A sheet of WSeTe (+1% uniaxial strain along a shortest lattice vector, other dimensions held) was studied in GGA-PBEsol, where its average nearest-neighbour interatomic distance equals 2.583 Å, its separation of the outermost nuclei along the surface normal equals 3.756 Å, its shortest bond length from W to its first coordination sphere equals 2.520 Å and its longest W–neighbour distance in the first coordination sphere equals 2.716 Å.
Within GGA-PBEsol, SrCu2N2 in P2/m, monoclinic (-1.5% biaxial strain in the (010) plane) is found to have an atomic volume of 13.4 Å3/atom.
Ga3Al3As5Sb in P3m1, trigonal (-3% biaxial strain in the (10-10) plane) was studied in GFN1-xTB (tight binding), where its elastic strain energy equals 14.47 meV per atom and its mean in-plane stress (negative in compression) equals -3.371 GPa.
Within revPBE, Pt5CoSi2Ge in Amm2, orthorhombic is found to have a calculated bandgap energy of 0.00 eV.